Formula, Symmetry, Case, Method, Calculated smallest direct gap [eV]
Ga4Se3S, P3m1, -, PBEsol+D3, 0.717
GaNaK2As2, Ibam, -2% biaxial strain parallel to (001), PBE0@PBE, 2.401
beta-sodium disulfide, -, P = 6 GPa, HSE06@PBE, 2.451
GeSb2Se2Te2, -, two-dimensional structure, PBE, 0.804